First-principles data

[r²SCAN+SOC] BaCu2CrS4 (space group I222, #23): μ_orb of Cr (spins ∥ [0.12 0 1]) = -0.021 μ_B
[r²SCAN+SOC] MgFeRh2 (space group P4/mmm, #123): orbital magnetic moment of iron with spins along c = 0.061 μ_B, orbital magnetic moment of rhodium with spins along c = 0.037 μ_B, m_orb(Fe) for M ∥ a = 0.059 μ_B, m_orb(Rh) for M ∥ a = 0.042 μ_B
[r²SCAN+SOC] KCuVCl5 (space group C2/c, #15): μ_orb of Cu (spins ∥ [1 0 0.61]) = 0.024 μ_B, μ_orb of V (spins ∥ [1 0 0.61]) = -0.035 μ_B
[r²SCAN+SOC] MnPd4Bi (space group C2/m, #12): μ_orb of Mn (spins ∥ [1 0.43 0.59]) = 0.016 μ_B, μ_orb of Bi (spins ∥ [1 0.43 0.59]) = 0.005 μ_B, μ_orb of Mn (spins ∥ [0.35 −0.47 1]) = 0.017 μ_B, μ_orb of Bi (spins ∥ [0.35 −0.47 1]) = 0.002 μ_B
[r²SCAN+SOC] Zr4MnPd3 (space group P4/mmm, #123): orbital magnetic moment of manganese with spins along c = -0.002 μ_B, m_orb(Mn) for M ∥ a = 0.003 μ_B
[r²SCAN+SOC] Mo2CoRh (space group Pmmm, #47): Co orbital moment for magnetization along the b axis = 0.050 μ_B
[r²SCAN+SOC] TiFePt6 (space group P4/mmm): m_orb(Fe) for M ∥ a = 0.053 μ_B, orbital magnetic moment of iron with spins along c = 0.052 μ_B
[r²SCAN+SOC] Sr2NiRh3 (space group R-3m, #166): orbital moment μL of Ni with magnetisation parallel to [110] = 0.038 μ_B, orbital moment μL of Rh with magnetisation parallel to [110] = 0.023 μ_B, μ_orb of Ni (spins ∥ [−1 1 −0.20]) = 0.044 μ_B, μ_orb of Rh (spins ∥ [−1 1 −0.20]) = 0.023 μ_B